First-principles data

Compound  Space group  Theory  Bulk modulus [GPa]
V2Co3Pd  No. 5  PET-OMat-S (machine-learned potential)  179
Co5Pd3  No. 25  EAM (force field)  179